At the r2SCAN level, alpha-TeO2 (P41212) (+2.4% uniaxial strain along [100]) shows a static dielectric constant of 21.3. In the lab, unstrained TeO2 (P41212) shows a static permittivity of 23.4 (single crystal, 298 K).
According to PET-OMAD-S+D3(BJ) (machine-learned potential), TiAg4S4 (I-42m) has a formation energy of -0.48 eV/atom.
At the r2SCAN level, BiPtBaO6 (P312) (+1% uniaxial deformation along [11-20], cell otherwise fixed) shows a lowest optical phonon at the zone centre (negative if imaginary) of 86.61 cm⁻¹.
At the PET-OMat-S+D3(BJ) (machine-learned potential) level, CdMg2I6 (C2/m) shows a bulk modulus of 17 GPa.
At the optB88-vdW level, MgAs2 (I4122) shows a computed band gap of 1.03 eV.
At the PBEsol level, CuPdPtHf (I-4m2) (+0.8% isotropic strain within the (001) plane) (remark: without LO-TO splitting) shows a highest zone-center phonon of 182 cm-1.
At the MS2 level, CsRbCaBrI3 (Imm2) (remark: doubtful: it includes the strain energy of another functional's geometry) shows a formation energy of -1.87 eV/atom.
At the TM level, FeMgO4 (Pnc2) shows a magnetic moment of 0.33 μB/atom.